Computed values

- In2P3N7 in C2/c, #15: r2SCAN formation energy -0.33 eV per atom
- NiAs-type platinum monobismuthide in P63/mmc, #194: r2SCAN-L formation energy -0.27 eV per atom